First-principles data

r2SCAN meta-GGA predicts that a neutral Mg vacancy defect (v_Mg) in MgO5Zn4 (No. 166) (40-atom cell) has a M_tot per cell of 2 μ_B and a maximum local spin moment of 0.144 μ_B. DFT (PBE) gives a N-on-O substitution (N_O) (site 3 of 8) in O2Si (No. 5) (12.5% N) a M_tot per cell of 1 μ_B.